First-principles data

Calculations on ordered TaAs$_{0.5}$P$_{0.5}$ in No. 44 (+0.8% biaxial strain in the (100) plane) with DFT (PBEsol) (remark: doubtful: the k-mesh, or the interpolation on it, may be too coarse) yield a density of states within about 0.2 eV of the Fermi level of 0.138 states/eV per atom.

Calculations on Cd2NbC2 in Imm2 with WC yield a density of states within about 0.2 eV of the Fermi level of 0.492 states/eV per atom.

Calculations on Hf$_4$S$_6$TeSe in No. 6 with PBE+D3(BJ) yield a density of 6.548 g/cm³, a mean distance to the nearest neighbour of 2.571 Å, a lattice constant a of 6.329 Å, a lattice constant b of 3.651 Å, a lattice constant c of 12.22 Å and a β of the conventional cell of 91.44 °.

With MACE-MPA-0 (machine-learned potential), we obtain for SiO$_2$ (silicon(IV) oxide) in No. 180 (+1.6% biaxial strain in the (10-10) plane, other dimensions held) an energy relative to the unstrained cell of 7.031 meV/atom and a mean in-plane stress, positive in tension of 4.903 GPa.

Calculations on LuRh$_3$B$_2$ in No. 191 with DFT (PBEsol) yield a volume of 12.7 Å³/atom.

With PET-OMat-S (machine-learned potential), we obtain for TiCo$_2$Bi in No. 225 a volume of 15.1 Å³/atom.

With DFT-LDA, we obtain for a two-dimensional structure of PbZrBr$_6$ (-1.5% biaxial strain in its plane) an electron affinity of 4.34 eV.

With DFT (PBE), we obtain for CrMoO$_6$ in No. 38 a density of states within about 0.2 eV of the Fermi level of 0.140 states/eV per atom.

Calculations on CaHgBi in No. 189 with DFT (PBEsol) yield a computed band gap of 0.00 eV.

Calculations on MnZn$_6$ in No. 65 with DFT (PBEsol) (remark: doubtful) yield a volume of 14.4 Å³/atom.

Calculations on MgCd2ZnSe4 in Amm2 with DFT (PBEsol) yield a transverse speed of sound in a polycrystal of 1.869 km/s and an elastic Debye temperature of 210.8 K.

With DFT (PBE), we obtain for W$_2$Nb in No. 139 a volume of 16.6 Å³/atom.

Calculations on KAu3S2 in C2/m (-2.25% biaxial strain in the (001) plane) with PET-MAD-S 1.6+D3(BJ) (machine-learned potential) (remark: doubtful: it relaxed to a cell whose proportions differ from the given one's by over 8%) yield an energy relative to the unstrained cell of 2.106 meV/atom and a mean in-plane stress, positive in tension of -0.529 GPa.

Calculations on a two-dimensional structure of WTe$_2$ (tungsten(IV) telluride) (+0.8% uniaxial strain in its plane, at right angles to a shortest lattice vector) with PET-OMat-S (machine-learned potential) yield an energy relative to the unstrained cell of 0.692 meV/atom and a uniaxial stress, positive in tension of 0.690 N/m.

With DFT-LDA, we obtain for Si$_2$N$_2$O (disilicon dinitride oxide) in No. 36 (+3% shear strain between [001] and [100]) a computed band gap of 4.75 eV.

Calculations on Na4VCr3O8 in C2/m with PBE+U yield a volume of 10.8 Å³/atom.